Computed values

Within VASP (PBEsol, Makov-Payne), O on a threefold site next to Nb and Si in HfO2 at a relative chemical potential Δμ(O) of −3 eV (remark: Fermi level 2 eV below the conduction edge) is found to have a formation energy of 1.62 eV.
Within our DFT code (r2SCAN, Freysoldt), vacancy (CN = 4 site) neighboring Mg (Y2O3 host, Δμ(O) = −4 eV) (remark: Fermi level 2 eV below the conduction edge) is found to have a formation energy of 2.81 eV.
complex of four-coordinated F with neighboring Ge and Sr atoms in ZrO2 under Δμ(O) = −1.7 eV conditions was studied in HSE (remark: Fermi level 2 eV below the conduction edge), where its formation energy equals 1.21 eV.